Formula, Space group, Theory, Remark, Result
RbSmSe2(11-20) [R-3m]/BaSnO3(100) [Pm-3m] stack, -, r2SCAN+rVV10, -, W_sep 1.15 J/m^2; minimum atom–atom distance between film and substrate 2.30 angstrom; interface dipole (ID) -0.196 eV
"YP(100) [Fm-3m]/Cu(111) [Fm-3m] stack, lattice match 4", -, r2SCAN+rVV10, -, W_sep 1.92 J/m^2; minimum atom–atom distance between film and substrate 2.29 angstrom; V_CPD -0.946 eV
MgBr2(0001) [P-3m1]/CuGaS2(110) [I-42d] heterostructure, -, r2SCAN+rVV10 with HSE06 band edges, -, VBO (film relative to the substrate) -1.80 eV; CBO (film relative to the substrate) 1.47 eV
HfZrO4(101) [P-1] [baddeleyite (-101)]/KAgO(110) [I4/mmm] heterostructure, -, r2SCAN+rVV10 with HSE06 band edges, -, VBO (film relative to the substrate) -0.247 eV; CBO (film relative to the substrate) 2.16 eV
Ag(111) [Fm-3m]/CaI2(0001) [P-3m1] stack, -, r2SCAN+rVV10, -, minimum atom–atom distance between film and substrate 3.23 angstrom; interface dipole (ID) 0.862 eV
Fm-3m Au(110) on R-3m RbTmS2(10-14), -, r2SCAN+rVV10, this method failed a lab check: work of separation, W_sep 1.09 J/m^2
"Cu2O(111) [Pn-3m]/MgAl2O4(111) [Fd-3m] heterostructure, lattice match 2", -, r2SCAN+rVV10 with HSE06 band edges, -, VBO (film relative to the substrate) 2.22 eV; CBO (film relative to the substrate) -3.10 eV
TiNb2C2, C2/c, r²SCAN, -, "W_adh with Ru(0001) (DFT, r²SCAN) 3.48 J/m^2; r2SCAN interface energy with Ru(0001) 1.66 J/m^2; Wad/W_coh with Ru(0001) (r2SCAN) 0.618"
Re(10-10) [P63/mmc]/LiTa3O8(010) [C2/c] stack, -, r2SCAN+rVV10, this method failed a lab check: work of separation, W_sep 1.70 J/m^2
CoGa(110) [Pm-3m]/V(110) [Im-3m] stack, -, r2SCAN+rVV10, -, W_sep 4.64 J/m^2; minimum atom–atom distance between film and substrate 2.25 angstrom; V_CPD 0.0498 eV
K0.5Na0.5NbO3/La0.5Y0.5ScO3 on LaScO3(001), -, a dielectric-dependent hybrid + spin-orbit coupling, this method failed a lab check: barrier for electrons, CBO (second layer relative to the first layer) 3.05 eV
F-43m BeSe(110) on Pnma LaYO3(001), -, r2SCAN+rVV10 with HSE06 band edges, -, VBO (film relative to the substrate) 3.40 eV; CBO (film relative to the substrate) 0.376 eV
"junction between InxGa1−xP (x = 0.0625) and GaAs1−xPx (x = 0.8125), strained to AlAs0.4375P0.5625 (001)", -, HSE06 + spin-orbit coupling, -, CBO (second layer relative to the first layer) 0.0443 eV; VBO (first layer relative to the second layer) -0.0838 eV; calculated Eg(first layer) 1.96 eV; calculated Eg(second layer) 1.92 eV
trigonal Ca2O3Ra, P-3m1, DD-r2SCANH with spin-orbit coupling, -, calculated bandgap energy 4.75 eV
Fm-3m Au(111) on Pbam Ca2SnO4(010), -, r2SCAN+rVV10, this method failed a lab check: work of separation, W_sep 1.01 J/m^2
Fe(110) [Im-3m]/Mg2Sn(111) [Fm-3m] stack, -, r2SCAN+rVV10, this method failed a lab check: work of separation, W_sep 2.02 J/m^2